Calculated properties

When CaZnAsH (#166) (on the lattice of CaZnPH) is calculated with GGA-PBEsol, the theoretical bandgap energy is 0.45 eV.